Calculated properties

r2SCAN+rVV10 run on Ba₂KO (space group Cmme, no. 67) finished: electronic DOS g(EF) = 0.55 per eV per atom, bare Sommerfeld coefficient = 5.20 mJ/(mol K²)
r2SCAN run on FeRh5Ga4 (space group P4/mmm) finished: electronic DOS g(EF) = 0.31 per eV per atom, bare Sommerfeld coefficient = 7.4 mJ/(mol K²)
r2SCAN run on Ag₂Ca₃Sr₄ (space group C2/m, no. 12) finished: electronic DOS g(EF) = 0.56 per eV per atom, bare Sommerfeld coefficient = 11.88 mJ/(mol K²)
r2SCAN+rVV10 run on Cu₂PdSr₈ (space group C2/m, no. 12) finished: electronic DOS g(EF) = 0.79 per eV per atom, bare Sommerfeld coefficient = 20.4 mJ/(mol K²)